Simulation summary

DFT (r2SCAN) run on AuCu3-type YbIn3(111) slab, 7.9 Å film (remark: doubtful) finished: height difference between the highest and lowest nuclei in the film = 5.486 Å